First-principles data

low-cristobalite SiO$_2$ (101) facet terminated by single silanols at 4.9/nm², C atom (in C6H16HfN2; bonded to 2 H, N and C; one of 2 alike) of the adsorbed product of the step O-H* + O-Hf(NEtMe)3* → (O)2Hf(NEtMe)2* + HNEtMe (earlier: Hf(NEtMe)4 binds at O-H and loses NEtMe as HNEtMe), 0.61 nm⁻² coverage
functional: HSE06 ΔSCF on r²SCAN+rVV10 geometries
remark: its lab check passed, but had no case like this; the product may have lower forms
C 1s core ionization energy (relative to the vacuum level of the surface with no adsorbate, calibrated using one experimental peak): 291.20 eV